Simulation summary

Within HSE03, Cr2C(11-20) (#166) (thickness t = 5.5 Å) is found to have a mean density of states in a window of roughly ±0.2 eV centred on E_F of 0.676 states/eV per atom. LaYCu2Si2(11-20) (#164) (thickness t = 6.2 Å) was studied in AM05 (remark: doubtful: the cells may differ in a second way, such as a distortion that only some of them made, so their differences needn't come from the stated change), where its E_vac − E_F equals 3.40 eV.